## InGaZnO$_4$ in a low-density amorphous state at 5.24 g/cm³, O atom (bonded to 2 In and 2 Zn; 3.60 Å from the defect) at an O vacancy holding two H (charge 0; as two H on metals; the missing O was bonded to 2 Ga and 1 Zn; nearest metals Zn at 1.7 Å, Ga at 2.0 Å, Ga at 2.7 Å, Zn at 2.8 Å and Zn at 3.5 Å)
LAK on r²SCAN geometries results
remark: such values missed their lab check; a learned potential made the glass; includes a lasting rearrangement of the glass; the sign means little, as η is near 1
quadrupole coupling C_Q of ¹⁷O: -2.16 MHz

## Ta [No. 229], substitutional Ga
r²SCAN + defect scattering theory results
residual resistivity in the dilute limit: 5.65 μΩ cm per at.%

## reaction Ir(EtCp)(cod)* → Ir(cyclo[CCH2CH2CHCHCH2CH2CH])(EtCp)* + H* on Ir(111) precovered with 0.6 (EtCp) per nm², 1.61 nm² cell, cod: 1,5-cyclooctadiene
rev-vdW-DF2 results
remark: this method missed its lab check on clean surfaces' barriers; it binds differently on the clean surface
energy of the transition state less that on the clean surface, both relative to the gas: 0.13 eV

## amorphous In-Ga-Zn-O (In:Ga:Zn = 5:1:3), O atom (bonded to 2 In and 2 Zn; 3.38 Å from the defect) at interstitial H (charge +1; as a hydroxyl; nearest metals Ga at 2.4 Å, Zn at 2.5 Å, Zn at 2.6 Å, Zn at 3.1 Å and Ga at 3.2 Å)
HSE06 on r²SCAN geometries results
remark: such values missed their lab check; a learned potential made the glass; includes a lasting rearrangement of the glass
quadrupole coupling C_Q of ¹⁷O: 2.76 MHz

## amorphous In-Zn oxide (In:Zn = 1:3), H atom (neighbours Zn at 1.61 Å (which has 3 O), Zn at 1.65 Å (3 O); nearest O at 2.27 and 2.34 Å) at interstitial H (charge -1; as H on metal; nearest metals Zn at 1.6 Å, Zn at 1.7 Å, In at 2.7 Å, Zn at 2.7 Å and In at 2.8 Å)
LAK on r²SCAN geometries results
remark: such values missed their lab check, which had only other elements; a learned potential made the glass; usually not the lowest form at this charge
quadrupole coupling C_Q of ²H: 0.058 MHz
field-gradient asymmetry η: 0.78

## a-In-Zn-O (cation ratio In:Zn = 1:1), metal atom (of those within 4 Å) whose 1s level changes most at interstitial H (charge +1)
LAK ΔSCF on r²SCAN geometries results
remark: not checked against measurements; a learned potential made the glass; some sites aren't minima in HSE06; some sites include a lasting rearrangement of the glass
scatter (1σ) of the core-level Zn 2p binding-energy shift (over 7 sites where that is Zn): 0.30 eV

## gas-phase formation of MoO$_2$(SiH$_3$)I and SiH$_3$I from MoO$_2$I$_2$ and Si$_2$H$_6$ by silylation
ωB97X-D3(BJ) results
Mo-I distance (reacting bond in the first reactant): 2.57 Å
Mo-I Mayer bond order (reacting bond in the first reactant): 1.12
Hirshfeld charge on the Mo in the first reactant: 0.75 e
Si-Si distance (reacting bond in the second reactant): 2.33 Å
Si-Si Mayer bond order (reacting bond in the second reactant): 0.95
Hirshfeld charge on the Si at the reaction site in the second reactant: 0.2 e

## amorphous Si3N4 with 4.3 NH2 and 4.3 NH per nm², reaction Ru(dmbd)(CO)3 → Ru(dmbd)(CO)2* + CO (Ru(dmbd)(CO)3 = tricarbonyl(2,3-dimethylbutadiene)ruthenium) at a full inhibitor layer of acetic acid (bound by AcOH + NH2* → C2H3O2* + NH3; 4.3 per nm²), 1.16 nm² cell, gas at 10 Pa
transition-state theory on HSE06-D3(BJ)//r²SCAN+rVV10 results
remark: not checked against measurements; a spectator ligand has slipped on or left its metal; its edge-sharing tetrahedra may be unusually reactive; one patch of a glass that a learned potential made; the slab has a lower form; with estimated vibrations
log10 of the net rate per site in s⁻¹, ignoring competing reactions (150 °C): -25.0
log10 of the net rate per site in s⁻¹, ignoring competing reactions (250 °C): -20.3
log10 of the net rate per site in s⁻¹, ignoring competing reactions (350 °C): -17.1

## Pca2₁ ZrO$_2$ with 9.38% Ni on cation sites, compensated by vacancies on 4.69% of O sites, stress-free, one quasi-random Zr29Ni3O61 cell, uniform polarization reversal with oxygen crossing the cation planes, through Pbcm
r2SCAN results
remark: the same calculation in r2SCAN+rVV10 missed its lab check; real films switch at far lower fields
intrinsic coercive field from the path's steepest slope (forward): 15.5 MV/cm
intrinsic coercive field from the path's steepest slope (backward): 11.4 MV/cm

## TiN(100) (clean surface), reaction [C2H5O]* + Ru(tmm)(CO)3 → [C2H5O]Ru(tmm)(CO)2* + CO (Ru(tmm)(CO)3 = tricarbonyl(trimethylenemethane)ruthenium) at a full inhibitor layer of ethanol (bound by EtOH → C2H5O* + ½ H2; 6.7 per nm²), less one molecule per cell,, 1.78 nm² cell, gas at 10 Pa
transition-state theory on optB88-vdW//r²SCAN+rVV10 results
remark: not checked against measurements; from a constrained structure, not a true saddle; with estimated vibrations
log10 of the rate constant of the reaction from the adsorbed state in s⁻¹ (250 °C): -25.5

## a free-standing (110) film of 8 cation layers cut from monoclinic (P21/c) HfO2, in-plane lattice relaxed, with areas as cut, bare
HSE06 on r²SCAN+rVV10 geometries results
remark: not checked against measurements
surface energy (mean of both faces): 1.5 J/m2
energy relative to the bulk monoclinic (P21/c) phase: 435.0 meV per cation
magnitude of the difference between its faces' vacuum levels: 0.01 eV

## reaction Ru(Cp)* + O* → Ru(cyclo[CCHCHCHCH])* + OH* on Ru(10-11)
RPBE//rev-vdW-DF2 results
remark: this method puts whole depositions too far uphill
reaction energy (each species adsorbed separately): 1.13 eV

## zinc-blende BP [F-43m], Sb on P's site, in the growth that favours it most, with chemical potentials relative to the elements of 0 eV for Sb and -0.7 eV for P
r²SCAN with HSE06 band edges results
remark: not checked against measurements
formation energy with Fermi level at valence band top (charge 0): 1.99 eV
formation energy with Fermi level in mid gap: 1.99 eV

## reaction MoH2Cp2* + H* → MoH2(Cp)* + CpH* on Mo(110) precovered with 4.6 H per nm², 1.75 nm² cell
optB88-vdW//rev-vdW-DF2 results
remark: the same calculation in rev-vdW-DF2 missed its lab check on clean surfaces' barriers; the barrier may be too low, as DFT didn't follow the whole path; DFT didn't follow the whole path
activation barrier from the separately adsorbed reactants: 1.12 eV

## the aqueous cleavage of the Mo-O bond of MoO2(OH)-OMoO2OH (a cluster model of MoO3) by HO2⁻ (keeping its O-O bond), 3 further explicit waters, etchant at 1 mol/L, a path on which the metal first binds the new group
LC-ωPBE-D3(BJ)/SMD//B3LYP-D4 results
remark: this method missed its lab check; the vibrations don't confirm a saddle; includes the metal's uptake of water; the metal may hold too few waters; forms with a further bridge, which can be much lower, were left out
Gibbs energy of the first transition state relative to the separated reactants (Mo-O forms, 25 °C): -69.7 kJ/mol
Gibbs energy of the third transition state relative to the separated reactants (Mo-O breaks, 25 °C): -46.6 kJ/mol

## clean W(100), one impact of a neutral 15 eV He atom, incident along the normal, on a line that passes 0.19 Å from W 1.5 Å below the top and 0.21 Å from W 4.7 Å below the top, slab at 0 K, at the moment of the greatest force on the projectile
r²SCAN+rVV10 on r²SCAN geometries results
remark: not checked against measurements; one trajectory, not a mean
potential energy (relative to the slab at rest and the projectile far away): 13.91 eV